* wz-AlN:Zn,Hf with 8.33% Zn and 8.33% Hf as percentages of all cation sites, (0001) film, +1% epitaxial strain, one Al40Zn4Hf4N48 SQS supercell: DFT (LDA) (remark: the same calculation in r2SCAN+rVV10 missed its lab check) piezoelectric coupling coefficient kt^2 13.4 %
* wurtzite Al0.67Sc0.33N with B on 16.7% of the cation sites, (0001) film at -3% biaxial strain, one quasi-random Al24Sc16B8N48 cell: DFT-PBEsol (remark: the same calculation in r2SCAN+rVV10 missed its lab check) piezoelectric coupling coefficient kt^2 5.7 %
* wz-AlN:In,Gd with 12.5% In and 12.5% Gd as percentages of all cation sites, unstressed, disorder represented by a single Al36In6Gd6N48 quasirandom cell: DFT-PBEsol (remark: the same calculation in r2SCAN+rVV10 missed its lab check) piezoelectric coupling coefficient kt^2 8.2 %
* wurtzite Ga0.75Sc0.25N with 8.33% B on the cation sublattice, unstressed, disorder represented by a single Ga32Sc12B4N48 quasirandom cell: DFT (r2SCAN) (remark: not checked against measurements) piezoelectric coupling coefficient kt^2 6.6 %
* wurtzite AlN with 20.8% B on the cation sublattice, unstressed, disorder represented by a single Al38B10N48 quasirandom cell: DFT-PBEsol (remark: the same calculation in r2SCAN+rVV10 missed its lab check) piezoelectric coupling coefficient kt^2 3.9 %
* wz-GaN:Ca,Hf with 16.7% Ca and 16.7% Hf as percentages of all cation sites, unstressed, disorder represented by a single Ga32Ca8Hf8N48 quasirandom cell: DFT (r2SCAN) (remark: not checked against measurements) piezoelectric coupling coefficient kt^2 5.9 %
* wz-Al0.75Sc0.25N:Ca,Hf with 2.08% Ca and 2.08% Hf as percentages of all cation sites, unstressed, disorder represented by a single Al34Sc12HfCaN48 quasirandom cell: r2SCAN+rVV10 (remark: this method missed its lab check) piezoelectric coupling coefficient kt^2 15.8 %
* wurtzite GaN with 16.7% La on the cation sublattice, (0001) film, +3% epitaxial strain, one Ga40La8N48 SQS supercell: r2SCAN+rVV10 (remark: not checked against measurements) piezoelectric coupling coefficient kt^2 4.5 %